With rev-vdW-DF2, we obtain for Sc8Ru2Al (space group Cm) an average DOS within approximately ±0.4 eV of the Fermi level of 0.887 states/eV per atom.

With AM05, we obtain for Co2CuSi2 (space group P4/mbm) an average DOS within approximately ±0.4 eV of the Fermi level of 0.343 states/eV per atom.

Calculations on N(O) in anti-CdI2-type Ti2O (substituted fraction x = 1/9) with r2SCAN+rVV10 yield an average DOS within approximately ±0.4 eV of the Fermi level of 0.359 states/eV per atom.

Calculations on neutral Va(Ga) (next to 2 Ga, 2 Hf and 5 Zr) in ordered Hf0.5Zr0.5Ga (space group C2) (supercell of 32 atoms) with r2SCAN yield an average DOS within approximately ±0.4 eV of the Fermi level of 0.609 states/eV per atom.

With HISS, we obtain for Sr(La) in LaNi2Al3 (space group P6/mmm) (substituted fraction x = 1/9) an average DOS within approximately ±0.4 eV of the Fermi level of 0.465 states/eV per atom.

Calculations on neutral Ti(In) in Ti3InN2 (space group P6_3/mmc) (supercell of 48 atoms) with v2-sregTM yield an average DOS within approximately ±0.4 eV of the Fermi level of 0.549 states/eV per atom.

Calculations on HfPd6Ag (space group P4/mmm) with r2SCAN yield an average DOS within approximately ±0.4 eV of the Fermi level of 0.736 states/eV per atom.

With PBEsol, we obtain for Al substituting for Ga in ZrAuGaSn (space group Pmmm) (1 in 8) an average DOS within approximately ±0.4 eV of the Fermi level of 0.426 states/eV per atom.